Formula, Case, Theory, Remark, Initial-state O 1s core-level binding energy shift relative to the O average in the defect-free film [eV], "O 1s BE shift (initial state only, same atom, defective minus pristine) [eV]"
amorphous InGaZnO4, "O atom (bonded to 2 In, 1 Ga and 1 Zn; 3.03 Å from the defect) at an O vacancy (charge +2; the missing O was bonded to 1 Ga and 2 Zn; nearest metals Zn at 2.6 Å, Zn at 2.8 Å, Zn at 2.9 Å, Ga at 2.9 Å and Ga at 3.5 Å)", DFT-r2SCAN, "not checked against measurements; a learned potential made the glass; without the cell's charged background, about 0.2 eV higher per unit of positive charge; with the core hole its sign may differ", 0.19, 0.07